Computed values

r²SCAN+D3(BJ) gives C6H8B2Se4 [P-1] an electron effective mass m* of 2.10 m_0. MS1 gives ordered Ga0.6Al0.4P0.8As0.2 [#160] (ε_biax = +1% in the (0001) plane) an electron effective mass m* of 0.38 m_0. HSE06 gives monoclinic Cu2SiS3 (at a pressure of 5 GPa) an electron effective mass m* of 0.45 m_0. r²SCAN+D3(BJ) predicts that C20H19NO4 [#2] (ε_biax = -1.2% in the (010) plane) (remark: doubtful) has an electron effective mass m* of 6.87 m_0. r2SCAN predicts that CdS [R3m] (+3% uniaxial strain along [1-100], other dimensions held) has an electron effective mass m* of 0.15 m_0. In the lab, unstrained CdS (P63mc) shows an electron mass of 0.2 m_e (at Γ). HSEsol gives In4SnSe4 [Pa-3] an electron effective mass m* of 0.13 m_0. r2SCAN predicts that SrPdCl6 [R-3m] (remark: doubtful) has an electron effective mass m* of 0.35 m_0. PBEsol gives LaSn2BiO6 [#148] (ε_[11-20] = +1%, uniaxial) an electron effective mass m* of 0.97 m_0. LDA predicts that MgGeAs2 [#122] (ε_biax = +2.4% in the (100) plane) has an electron effective mass m* of 0.05 m_0. HSE06+D3(BJ) predicts that C6H8N2O2 [#14] (ε_biax = +1.2% in the (001) plane) has an electron effective mass m* of 2.55 m_0. r2SCAN predicts that Cu2HgSiSeS2Te [#8] (ε_[001] = +1%, uniaxial) (remark: doubtful) has an electron effective mass m* of 0.22 m_0. rVV10 predicts that C3H7NO2 [#2] (remark: doubtful: two programs disagree under rVV10) has an electron effective mass m* of 1.82 m_0.